Calculated properties

PET-OMat-S (machine-learned potential) run on Cl6 In1 Li2 Na1 in R3, no. 146, (10-10) biaxial strain, ε_∥ = -2.4%, ε_⊥ = 0 finished: wavenumber of the lowest-lying optical phonon at the Brillouin zone centre (negative if imaginary) = 84.87 cm⁻¹
r²SCAN+D3(BJ) run on La4Se3SAt4 in Cm finished: average electron effective mass = 1.53 m_e
TPSS run on Li1 Na1 S4 Ta2 in P-3m1, no. 164 finished: atomic volume = 16.7 Å3/atom
r2SCAN run on Ag1 Pb1 S2 Se1 Y1 in Cmcm, no. 63, constrained to the BaYAgS2Se lattice finished: calculated energy gap = 1.50 eV
PBEsol run on Ag2 Mg1 Se4 Si1 in I-42m, no. 121 finished: atomic volume = 24.6 Å3/atom
PET-OMAD-S (machine-learned potential) run on Hf2 Pt1 V3 in R-3m, no. 166, uniaxial strain ε = -1.5% along [0001] finished: strain-induced change in total energy = 2.233 meV atom⁻¹, uniaxial tensile stress (negative in compression) = -2.984 GPa
PBEsol run on RuCu4 in I4/mmm finished: atomic volume = 11.8 Å3/atom
PET-OMAD-S (machine-learned potential) run on Ba3 Ga4 Si4 Sr1 in P-6m2, no. 187 finished: E_f = -0.48 eV/atom